Simulation summary

When the 119Sn Mössbauer effect in Sn₇Ce₃ in Cmmm, No. 65 is calculated with DFT (r2SCAN), the average isomer shift relative to CaSnO₃ or SnO₂ is 2.31 mm/s.